{"compound": "clean (111) surface of rhodium", "system": "reacted SiCl4 (split into Cl3Si (on Rh) and Cl (on Rh)), coverage 1.01 per nm²", "method": "r²SCAN on r²SCAN+rVV10 geometries", "remark": "other products may be lower", "work function with the adsorbate [eV]": 5.13}
{"compound": "clean (110) surface of molybdenum", "system": "intact adsorbed acetylacetone (enol), coverage 0.89 per nm²", "method": "r²SCAN on r²SCAN+rVV10 geometries", "work function with the adsorbate [eV]": 3.71}
{"compound": "bare CoSi2(111) slab whose topmost trilayer is Si–Co–Si", "system": "reacted BCl3 (split into BCl2 (on Co and Si) and Cl (on Co and Si)), coverage 0.91 per nm²", "method": "r²SCAN on r²SCAN+rVV10 geometries", "remark": "other products may be lower", "work function with the adsorbate [eV]": 5.11}
{"compound": "clean (110) surface of tungsten", "system": "intact adsorbed HCl, coverage 0.88 per nm²", "method": "r²SCAN on r²SCAN+rVV10 geometries", "remark": "at best metastable, as a reacted form is lower", "work function with the adsorbate [eV]": 4.44}
{"compound": "clean (0001) surface of ruthenium", "system": "intact adsorbed GaEt3, coverage 0.99 per nm²", "method": "r²SCAN on r²SCAN+rVV10 geometries", "remark": "at best metastable, as a reacted form is lower", "work function with the adsorbate [eV]": 4.03}
{"compound": "clean (110)-oriented NiAl surface", "system": "intact adsorbed EtOH, coverage 1.08 per nm²", "method": "r²SCAN on r²SCAN+rVV10 geometries", "work function with the adsorbate [eV]": 3.61}
{"compound": "clean (111) surface of copper", "system": "intact adsorbed GaCl, coverage 1.14 per nm²", "method": "r²SCAN on r²SCAN+rVV10 geometries", "work function with the adsorbate [eV]": 5.22}
{"compound": "clean NiSi(010) (Pnma setting, b the shortest axis)", "system": "reacted Cr(CO)6 (split into C5CrO5 (on Ni and Si) and CO (on Ni)), coverage 0.89 per nm²", "method": "r²SCAN on r²SCAN+rVV10 geometries", "remark": "the thin slab distorts; the surface is metastable, as it has a lower form; other products may be lower", "work function with the adsorbate [eV]": 5.13}
{"compound": "clean (111) surface of aluminum", "system": "intact adsorbed O3, coverage 0.91 per nm²", "method": "r²SCAN on r²SCAN+rVV10 geometries", "remark": "at best metastable, as a reacted form is lower", "work function with the adsorbate [eV]": 4.59}
{"compound": "bare TiN(100)", "system": "intact adsorbed NMe3, coverage 0.86 per nm²", "method": "r²SCAN on r²SCAN+rVV10 geometries", "work function with the adsorbate [eV]": 2.16}
{"compound": "clean C54 TiSi2(001) surface", "system": "intact adsorbed CO, coverage 0.64 per nm²", "method": "r²SCAN on r²SCAN+rVV10 geometries", "remark": "the thin slab distorts; the surface is metastable, as it has a lower form", "work function with the adsorbate [eV]": 4.05}
{"compound": "p(2×2)-O/Ir(111) (0.25 ML, fcc hollow)", "system": "reacted Cl2 (split into 2 × Cl (on Ir)), coverage 0.98 per nm²", "method": "r²SCAN on r²SCAN+rVV10 geometries", "remark": "other products may be lower", "work function with the adsorbate [eV]": 6.07}
{"compound": "bare RuAl(110)", "system": "intact adsorbed HCl, coverage 1.00 per nm²", "method": "r²SCAN on r²SCAN+rVV10 geometries", "remark": "at best metastable, as a reacted form is lower", "work function with the adsorbate [eV]": 4.30}